Computed values

The reaction O-H* + MoCl5 → O-MoCl4* + HCl at a full inhibitor layer of butanoic acid (bound by nPrCOOH + OH* → C4H7O2* + H2O; 4.5 per nm²), less one molecule per cell, on a-Al2O3 with an OH site density of 7.2 sites/nm² (10 Pa gas pressure, 1.11 nm² cell) was studied in transition-state theory on optB88-vdW//r2SCAN+rVV10 (remark: not checked against measurements; a surface atom is drawn up, over an unknown barrier; an unconfirmed saddle; one patch of a glass that a learned potential made; the reference layer relaxed to a lower form; the separated products may be too high; the slab has a lower form; with estimated vibrations), where its log10 of the net rate per site in s⁻¹ at 250 °C, ignoring competing reactions equals -5.7, its log10 of the net rate per site in s⁻¹ at 400 °C, ignoring competing reactions equals -3.0 and its log10 of the net rate per site in s⁻¹ at 550 °C, ignoring competing reactions equals -2.4.
Within transition-state theory on HSE06-D3(BJ)//r2SCAN+rVV10, the reaction O-H* + Si(nBu)(OH)3 → O-Si(nBu)(OH)2* + H2O (Si(nBu)(OH)3 = butyltrihydroxysilane) on a-SiO2 with an OH site density of 4.1 sites/nm² (10 Pa gas pressure, 1.45 nm² cell) (remark: r2SCAN+rVV10 missed its lab check on sticking probabilities; one patch of a glass that a learned potential made; the slab has a lower form; with estimated vibrations) is found to have a log10 of the net rate per site in s⁻¹ at 150 °C, ignoring competing reactions of -2.8, a log10 of the net rate per site in s⁻¹ at 250 °C, ignoring competing reactions of -2.6, a log10 of the net rate per site in s⁻¹ at 350 °C, ignoring competing reactions of -2.8 and a log10 of the net rate per site in s⁻¹ at 450 °C, ignoring competing reactions of -2.9.
The reaction Mo(MeCp)(CO)2(NO) → Mo(MeCp)(CO)(NO)* + CO (Mo(MeCp)(CO)2(NO) = dicarbonyl(methylcyclopentadienyl)(nitrosyl)molybdenum) at a full inhibitor layer of acetylacetone (enol) (bound by Hacac + NH2* → C5H7O2* + NH3; 3.4 per nm²), less one molecule per cell, on amorphous Si3N4, surface groups: 4.3 NH2/nm² + 4.3 NH/nm² (10 Pa gas pressure, 1.16 nm² cell) was studied in transition-state theory on r2SCAN+rVV10 (remark: not checked against measurements; an unconfirmed saddle; its edge-sharing tetrahedra may be unusually reactive; one patch of a glass that a learned potential made; the slab has a lower form; with estimated vibrations), where its log10 of the net rate per site in s⁻¹ at 150 °C, ignoring competing reactions equals -22.1, its log10 of the net rate per site in s⁻¹ at 250 °C, ignoring competing reactions equals -18.2 and its log10 of the net rate per site in s⁻¹ at 350 °C, ignoring competing reactions equals -15.5.
The reaction C5H7O2* + H2O → Hacac + OH* at a full inhibitor layer of acetylacetone (enol) (bound by Hacac → C5H7O2* + ½ H2; 3.3 per nm²) on clean (110) facet of Mo (10 Pa gas pressure, 1.54 nm² cell) was studied in transition-state theory on r2SCAN+rVV10 (remark: this method missed its lab check on layers' densities and losses; a higher saddle may lie on the way; includes a rearrangement of the surface; the loss may only thin the layer; the reference surface relaxed to a lower form; with estimated vibrations), where its log10 of the net rate per site in s⁻¹ at 150 °C, ignoring competing reactions equals -13.0, its log10 of the net rate per site in s⁻¹ at 250 °C, ignoring competing reactions equals -8.9, its log10 of the net rate per site in s⁻¹ at 350 °C, ignoring competing reactions equals -6.2 and its log10 of the net rate per site in s⁻¹ at 450 °C, ignoring competing reactions equals -4.2.
The reaction Mo(PhEt)2 → C16H19Mo* + H* (by C-H scission; Mo(PhEt)2 = bis(ethylbenzene)molybdenum) at a full inhibitor layer of ethanol (bound by EtOH → C2H5O* + ½ H2; 6.7 per nm²) on clean (110) facet of W (10 Pa gas pressure, 1.48 nm² cell) was studied in transition-state theory on r2SCAN+rVV10 (remark: not checked against measurements; an unconfirmed saddle; assumes that the H is carried off; with estimated vibrations), where its log10 of the net rate per site in s⁻¹ at 150 °C, ignoring competing reactions equals -19.7, its log10 of the net rate per site in s⁻¹ at 250 °C, ignoring competing reactions equals -16.6 and its log10 of the net rate per site in s⁻¹ at 350 °C, ignoring competing reactions equals -14.3.
The reaction O-H* + HfCp(OMe)3 → O-Hf(C5H5)(OMe)2* + MeOH (HfCp(OMe)3 = (cyclopentadienyl)trimethoxohafnium) on amorphous TiO2 with 4.1 OH per nm² (1.46 nm² cell, gas at 10 Pa) was studied in transition-state theory on rev-vdW-DF2//r2SCAN+rVV10 (remark: this method missed its lab check on sticking probabilities; one patch of a glass that a learned potential made; with estimated vibrations), where its log10 of the net rate per site in s⁻¹ at 150 °C, ignoring competing reactions equals 4.1, its log10 of the net rate per site in s⁻¹ at 250 °C, ignoring competing reactions equals 4.1, its log10 of the net rate per site in s⁻¹ at 350 °C, ignoring competing reactions equals 3.9 and its log10 of the net rate per site in s⁻¹ at 450 °C, ignoring competing reactions equals 3.1.
The reaction Hf(NO3)4 → Hf(NO3)3* + NO3* on native oxide of molybdenum, modeled as amorphous MoO3 with 4.1 OH per nm² (10 Pa gas pressure, 1.46 nm² cell) was studied in transition-state theory on HSE06-D3(BJ)//r2SCAN+rVV10 (remark: r2SCAN+rVV10 missed its lab check on sticking probabilities; a higher saddle may lie on the way; an unconfirmed saddle; an upper limit; one patch of a glass that a learned potential made; other bonds change too; the product can fall back, so it assumes a further step that takes 1 s; with estimated vibrations), where its log10 of the net rate per site in s⁻¹ at 150 °C, ignoring competing reactions equals -20.5, its log10 of the net rate per site in s⁻¹ at 250 °C, ignoring competing reactions equals -19.4, its log10 of the net rate per site in s⁻¹ at 350 °C, ignoring competing reactions equals -18.7 and its log10 of the net rate per site in s⁻¹ at 450 °C, ignoring competing reactions equals -18.1.
The reaction [C5H7O2]* + Mo(MeCp)(CO)2(NO) → [C5H7O2]Mo(MeCp)(CO)(NO)* + CO (Mo(MeCp)(CO)2(NO) = dicarbonyl(methylcyclopentadienyl)(nitrosyl)molybdenum) at a full inhibitor layer of acetylacetone (enol) (bound by Hacac → C5H7O2* + ½ H2; 3.4 per nm²), less one molecule per cell, on clean TiN (100) facet (10 Pa gas pressure, 1.78 nm² cell) was studied in transition-state theory on r2SCAN+rVV10 (remark: not checked against measurements; an unconfirmed saddle; other bonds change too; with estimated vibrations), where its log10 of the net rate per site in s⁻¹ at 150 °C, ignoring competing reactions equals -20.5, its log10 of the net rate per site in s⁻¹ at 250 °C, ignoring competing reactions equals -17.2 and its log10 of the net rate per site in s⁻¹ at 350 °C, ignoring competing reactions equals -14.9.
The reaction Ru(EtCp)2 → C14H17Ru* + H* (by C-H scission; Ru(EtCp)2 = bis(ethylcyclopentadienyl)ruthenium) at a full inhibitor layer of C6H6 (bound by C6H6 → C6H6*; 2.5 per nm²) on bare Ru(0001) (1.57 nm² cell, gas at 10 Pa) was studied in transition-state theory on rev-vdW-DF2//r2SCAN+rVV10 (remark: not checked against measurements; assumes that the H is carried off; includes a rearrangement of the surface; the inhibitors move aside, over an unknown barrier; with estimated vibrations), where its log10 of the net rate per site in s⁻¹ at 150 °C, ignoring competing reactions equals -11.8, its log10 of the net rate per site in s⁻¹ at 250 °C, ignoring competing reactions equals -9.9 and its log10 of the net rate per site in s⁻¹ at 350 °C, ignoring competing reactions equals -8.5.
Within transition-state theory on HSE06-D3(BJ)//r2SCAN+rVV10, the reaction O-H* + SiMe3(NEt2) → O-SiMe3* + HNEt2 (SiMe3(NEt2) = (diethylamino)trimethylsilane) on amorphous HfO2 with 6.7 OH per nm² (1.19 nm² cell, gas at 10 Pa) (remark: r2SCAN+rVV10 missed its lab check on sticking probabilities; one patch of a glass that a learned potential made; the saddle covers only part of the step) is found to have a log10 of the net rate per site in s⁻¹ at 150 °C, ignoring competing reactions of -1.8, a log10 of the net rate per site in s⁻¹ at 250 °C, ignoring competing reactions of -2.3, a log10 of the net rate per site in s⁻¹ at 350 °C, ignoring competing reactions of -2.6 and a log10 of the net rate per site in s⁻¹ at 450 °C, ignoring competing reactions of -2.8.
Within transition-state theory on ωB97M-V//r2SCAN+rVV10, the reaction O-H* + Hf(NMe2)4 → O-Hf(NMe2)3* + HNMe2 (Hf(NMe2)4 = tetrakis(dimethylamido)hafnium) at a full inhibitor layer of acetylacetone (enol) (bound by Hacac + OH* → C5H7O2* + H2O; 3.0 per nm²) on hydroxylated monoclinic ZrO2(-111), with 4.5 bridging OH per nm² (1.33 nm² cell, gas at 10 Pa) (remark: not checked against measurements; a higher saddle may lie on the way; an unconfirmed saddle; the separated products may be too high; with estimated vibrations) is found to have a log10 of the net rate per site in s⁻¹ at 150 °C, ignoring competing reactions of -31.6, a log10 of the net rate per site in s⁻¹ at 250 °C, ignoring competing reactions of -27.1 and a log10 of the net rate per site in s⁻¹ at 350 °C, ignoring competing reactions of -24.1.
Within transition-state theory on rev-vdW-DF2//r2SCAN+rVV10, the reaction C4H10O3P* → C4H10O2P* + O* at a full inhibitor layer of butylphosphonic acid (bound by BuPO3H2 → PC4H10O3* + ½ H2; 5.4 per nm²) on clean (111) facet of Cu (A = 1.48 nm² per cell) (remark: r2SCAN+rVV10 missed its lab check on layers' densities and losses; faster ways of decomposing weren't searched; other bonds change too; the product can fall back, so it assumes a further step that takes 1 s; the products may lie far above their lowest places) is found to have a log10 of the net rate per site in s⁻¹ at 150 °C, ignoring competing reactions of -24.3, a log10 of the net rate per site in s⁻¹ at 250 °C, ignoring competing reactions of -19.6, a log10 of the net rate per site in s⁻¹ at 350 °C, ignoring competing reactions of -16.5 and a log10 of the net rate per site in s⁻¹ at 450 °C, ignoring competing reactions of -14.2.